Simulation summary

We ran r2SCAN on AlMgIr$_2$ (P4/mmm) and found that its density of states within about 0.2 eV of the Fermi energy is 0.246 states/eV per atom and its mean Fermi velocity ⟨v$_F$⟩ is 9.473 10⁵ m/s.
When TiMoGeC3 (P3m1) is calculated with PBEsol, the volume is 12.5 Å³/atom.